DFT results

Crystal & Space group & Case & Method & Remark & Result & experiment \\
\hline
wurtzite GeC & - & initial structure: wurtzite & r²SCAN & - & shear modulus (VRH average) 164.1 GPa; E_VRH 382.2 GPa; relative energy vs. the P3m1 polymorph 3.56 meV atom⁻¹; isotropic Poisson ratio (VRH) 0.165; Vickers hardness predicted by an empirical model 24.77 GPa & - \\
Fe2Mn & P-3m1, #164 & - & PET-OMat-S (machine-learned potential) & not the ground state & shear modulus (VRH average) 56.24 GPa; E_VRH 131.9 GPa; elastic modulus C11 195.9 GPa; elastic modulus C12 29.93 GPa; elastic modulus C13 -20.44 GPa; elastic modulus C33 235.5 GPa & - \\
Zn2HfSnO6 & R3 & - & GGA-PBEsol & - & shear modulus (VRH average) 78.82 GPa; E_VRH 207.0 GPa; elastic modulus C11 313.8 GPa; elastic modulus C12 148.4 GPa; elastic modulus C13 125.3 GPa & - \\
HfSi5N8 & I-4 & - & PET-OMat-S (machine-learned potential) & doubtful: the cell is unstable against strain in DFT & shear modulus (VRH average) 64.08 GPa; E_VRH 175.2 GPa; elastic modulus C11 268.6 GPa; elastic modulus C12 249.7 GPa; elastic modulus C13 170.7 GPa; elastic modulus C33 272.5 GPa & - \\
HfMoVC2 & R3m & - & PET-OMat-S (machine-learned potential) & - & shear modulus (VRH average) 116.4 GPa; E_VRH 296.8 GPa; elastic modulus C11 403.1 GPa; elastic modulus C12 109.5 GPa; elastic modulus C13 138.5 GPa; elastic modulus C33 404.3 GPa & - \\
2H-WS2 & P63/mmc & - & LDA & - & shear modulus (VRH average) 55.19 GPa; E_VRH 131.1 GPa; elastic modulus C11 272.1 GPa; elastic modulus C12 61.04 GPa; elastic modulus C13 13.06 GPa & WS2 (P63/mmc): Young's modulus 302.4 GPa (monolayer) \\
ordered MnSe0.5Te0.5 & P-6m2, #187 & - & MACE-MPA-0 (machine-learned potential) & - & shear modulus (VRH average) 24.02 GPa; E_VRH 61.28 GPa; isotropic Poisson ratio (VRH) 0.276; polycrystalline longitudinal sound velocity 3.585 km s⁻¹; polycrystalline shear wave velocity 1.996 km s⁻¹; Debye temperature from elastic constants 236.9 K & - \\
ordered PbZr0.5Ti0.5O3 & P4/mmm, #123 & - & r²SCAN+rVV10 & - & shear modulus (VRH average) 95.17 GPa; E_VRH 243.8 GPa; elastic modulus C11 312.8 GPa; elastic modulus C12 137.0 GPa; elastic modulus C13 110.3 GPa & PbZr0.5Ti0.5O3 (alloy): shear modulus 30 GPa (ceramic, sample possibly porous) \\
In3Al3AsSb5 & Pmm2, #25 & - & MACE-MPA-0+D3(BJ) (machine-learned potential) & - & shear modulus (VRH average) 21.08 GPa; E_VRH 55.94 GPa; isotropic Poisson ratio (VRH) 0.327; Vickers hardness predicted by an empirical model 3.183 GPa; polycrystalline longitudinal sound velocity 4.036 km s⁻¹; polycrystalline shear wave velocity 2.048 km s⁻¹ & - \\
Ge & P43212 & - & PET-MAD-S 1.6 (machine-learned potential) & - & shear modulus (VRH average) 42.20 GPa; E_VRH 101.3 GPa; energy relative to the lonsdaleite phase 185.3 meV atom⁻¹; isotropic Poisson ratio (VRH) 0.200; Vickers hardness predicted by an empirical model 6.372 GPa; polycrystalline longitudinal sound velocity 4.412 km s⁻¹ & Ge (Fd-3m): Young's modulus 131.6 GPa (isotropic aggregate from single-crystal data), Poisson's ratio 0.28, longitudinal speed of sound 5.41 km/s; Ge (cubic, Fd-3m): shear modulus 53.82 GPa (298 K); Ge (diamond, Fd-3m): Knoop hardness 800 kgf/mm² (298 K) \\
Ga5InN6 & P4/mmm, #123 & - & GGA-PBEsol & - & shear modulus (VRH average) 132.8 GPa; E_VRH 329.4 GPa; elastic modulus C11 422.4 GPa; elastic modulus C12 58.25 GPa; elastic modulus C13 152.9 GPa; elastic modulus C33 323.9 GPa & - \\
ordered CdS0.5Te0.25Se0.25 & P1, #1 & - & Stillinger-Weber (force field) & - & shear modulus (VRH average) 31.16 GPa; E_VRH 78.30 GPa; maximum zone-centre vibrational frequency of the computational cell 357.7 cm-1; total energy minus that of the Pm configuration in which 46% of pairs are unlike 3.479 meV atom⁻¹; isotropic Poisson ratio (VRH) 0.256; polycrystalline longitudinal sound velocity 4.193 km s⁻¹ & - \\
Ag & - & - & EAM (force field) & - & shear modulus (VRH average) 29.87 GPa; E_VRH 81.78 GPa; elastic modulus C11 124.8 GPa; elastic modulus C12 93.83 GPa; elastic modulus C44 46.28 GPa & shear modulus 27 GPa, Young's modulus 79 GPa (fcc), C11 123 GPa, C12 93 GPa (cubic, single crystal, 298 K, adiabatic), C44 46 GPa (cubic, single crystal, 298 K) \\
cubic GeS & Fm-3m, #225 & - & MACE-MPA-0 (machine-learned potential) & - & shear modulus (VRH average) 32.21 GPa; E_VRH 83.94 GPa; elastic modulus C11 156.3 GPa; elastic modulus C12 28.44 GPa; elastic modulus C44 19.58 GPa & - \\
V4Ni4GaSi3 & P-43m & - & MACE-MPA-0 (machine-learned potential) & - & shear modulus (VRH average) 58.60 GPa; E_VRH 155.8 GPa; elastic modulus C11 214.9 GPa; elastic modulus C12 120.7 GPa; elastic modulus C44 67.80 GPa; isotropic Poisson ratio (VRH) 0.329 & - \\
MgSnN2 & R3m, #160 & - & PET-OMAD-S (machine-learned potential) & - & shear modulus (VRH average) 56.19 GPa; E_VRH 145.7 GPa; elastic modulus C11 220.3 GPa; elastic modulus C12 86.58 GPa; elastic modulus C13 60.07 GPa; elastic modulus C33 222.9 GPa & - \\
Cd2HgF6 & C2/c, #15 & - & SevenNet-0+D3(BJ) (machine-learned potential) & - & shear modulus (VRH average) 14.58 GPa; E_VRH 41.37 GPa; maximum zone-centre vibrational frequency of the computational cell 350.5 cm-1; relative energy E_rel (reference: Immm ordering) 0.020 meV atom⁻¹; isotropic Poisson ratio (VRH) 0.419; polycrystalline longitudinal sound velocity 3.809 km s⁻¹ & - \\
HfSiC2 & P63mc & - & PET-OMat-S (machine-learned potential) & - & shear modulus (VRH average) 56.63 GPa; E_VRH 152.0 GPa; elastic modulus C11 265.1 GPa; elastic modulus C12 104.6 GPa; elastic modulus C13 90.20 GPa; elastic modulus C33 344.8 GPa & - \\
Ta3Al2C3Si2 & R3m & - & PET-OMAD-S (machine-learned potential) & - & shear modulus (VRH average) 96.25 GPa; E_VRH 244.6 GPa; elastic modulus C11 311.2 GPa; elastic modulus C12 108.7 GPa; elastic modulus C13 107.3 GPa; elastic modulus C33 331.7 GPa & - \\
InAu2N & P4/mmm & - & RPBE & doubtful & shear modulus (VRH average) 8.24 GPa; E_VRH 23.36 GPa; elastic modulus C11 114.0 GPa; elastic modulus C12 60.75 GPa; elastic modulus C13 29.55 GPa; elastic modulus C33 40.10 GPa & - \\
CrTiNbN3 & P-3m1, #164 & P-3m1 ordering, 33% unlike pairs & PET-OMat-S (machine-learned potential) & - & shear modulus (VRH average) 121.8 GPa; E_VRH 314.5 GPa; maximum zone-centre vibrational frequency of the computational cell 585.1 cm-1; relative energy E_rel (reference: P3m1 ordering) 0.038 meV atom⁻¹; isotropic Poisson ratio (VRH) 0.291; polycrystalline longitudinal sound velocity 7.886 km s⁻¹ & - \\
ordered CuAl0.5Ga0.5O2 & P-3m1, #164 & - & GGA-PBE & - & shear modulus (VRH average) 67.82 GPa; E_VRH 178.1 GPa; elastic modulus C11 250.1 GPa; elastic modulus C12 76.98 GPa; elastic modulus C13 88.20 GPa & - \\
TiAl5 & P-3m1, #164 & - & PET-MAD-S 1.6 (machine-learned potential) & - & shear modulus (VRH average) 23.17 GPa; E_VRH 63.87 GPa; elastic modulus C11 121.3 GPa; elastic modulus C12 67.16 GPa; elastic modulus C13 62.86 GPa; elastic modulus C33 165.8 GPa & - \\
ZnO & - & - & GGA-PBEsol & - & shear modulus (VRH average) 40.81 GPa; E_VRH 112.0 GPa; elastic modulus C11 204.3 GPa; elastic modulus C12 124.1 GPa; elastic modulus C13 109.2 GPa & shear modulus 45.5 GPa (single crystal, 298 K), Young's modulus 120 GPa (303 K), C11 209.7 GPa (single crystal), C12 121 GPa (wurtzite), C13 105.1 GPa (single crystal) \\